DFT results

compound & space group & theory & remark & Pugh's ratio B/G & v$_l$ [km s⁻¹] & sound velocity v$_T$ (shear mode) [km s⁻¹] & Debye sound velocity v$_D$ [km s⁻¹] & θ$_D$ [K] & minimum lattice thermal conductivity [W/m·K] \\
\hline
La2 Nb3 Si4 & P2$_1$/c & r2SCAN meta-GGA & metallic, and in good metals electrons carry most of the heat & 1.52 & 6.06 & 3.59 & 3.98 & 439 & 1.0 \\
Cd1 Ge1 Sr1 & Pnma & r2SCAN meta-GGA & metallic, and in good metals electrons carry most of the heat & 1.61 & 3.89 & 2.27 & 2.52 & 254 & 0.54 \\